Q: What does r2SCAN+D3(BJ) give for Li2H4O2BrI (Pmm2)?
A: The electron effective mass is 0.38 m_0.

Task: estimate the revTPSS result for AlNbO4 (P21212).
Answer: electron effective mass 1.24 m_0

Task: estimate the r2SCAN meta-GGA result for NaAgSe (P63/mmc) (remark: doubtful: the gap is so narrow that the bands may be inverted).
Answer: electron effective mass 0.04 m_0

Task: estimate the DFT (PBEsol) result for NaKH2 (R3m) (remark: doubtful).
Answer: electron effective mass 0.48 m_0

Q: What does PBEsol+U give for ScVO4 (Cmcm)?
A: The electron effective mass is 1.08 m_0.

Q: What does HSE12 give for HgIn2Te3Se (Cm)?
A: The electron effective mass is 0.13 m_0.

Task: estimate the DFT (PBEsol) result for Y2ScAlO6 (R-3) (remark: doubtful: two programs disagree under PBEsol).
Answer: electron effective mass 0.84 m_0

Q: What does HISS give for Ba2CrSbO6 (Fm-3m)?
A: The electron effective mass is 0.52 m_0.

Task: estimate the TASK result for CuBTeSe (Cc) (remark: doubtful).
Answer: electron effective mass 0.42 m_0

Task: estimate the r2SCAN-L result for B4N3P (Cm).
Answer: electron effective mass 0.38 m_0

Q: What does AM05 give for ScSeF (P63/mmc)?
A: The electron effective mass is 0.34 m_0.

Q: What does r2SCAN meta-GGA give for BaFeSO6 (P312) (remark: doubtful)?
A: The electron effective mass is 3.35 m_0.

Q: What does HSE06+D3(BJ) give for Al2Ga2TeSSe4 (Pm) (remark: doubtful)?
A: The electron effective mass is 0.31 m_0.

Task: estimate the DFT (PBEsol) result for In2PbI6 (R3).
Answer: electron effective mass 0.86 m_0

Task: estimate the r2SCAN meta-GGA result for La2B2O4SeS (Cm) (remark: doubtful).
Answer: electron effective mass 3.78 m_0

Q: What does r2SCAN meta-GGA give for BaMg3C4N8 (R-3m) (remark: doubtful)?
A: The electron effective mass is 0.54 m_0.

Task: estimate the r2SCAN meta-GGA result for ordered BeCd0.25Zn0.75Te2 (P3m1).
Answer: electron effective mass 0.36 m_0

Task: estimate the r2SCAN+SOC result for Rb3La3S3Te2Se (Cm) (remark: doubtful).
Answer: electron effective mass 0.68 m_0

Task: estimate the DFT (PBEsol) result for CsAuCdTe2 (Cmme) (remark: doubtful).
Answer: electron effective mass 0.38 m_0

Task: estimate the MGGAC result for Al2Ge2O7 (C2/m).
Answer: electron effective mass 0.37 m_0

Q: What does r2SCAN meta-GGA give for In3Ga4P4As3 (R3m)?
A: The electron effective mass is 0.07 m_0.

Task: estimate the DFT (PBEsol) result for CsPdO6Cl (P312) (remark: doubtful: two programs disagree under PBEsol).
Answer: electron effective mass 1.96 m_0

Q: What does AM05 give for ordered MgSi0.5Ge0.5P2 (I-4)?
A: The electron effective mass is 0.56 m_0.

Task: estimate the r2SCAN meta-GGA result for CaInSnH (P3m1).
Answer: electron effective mass 0.20 m_0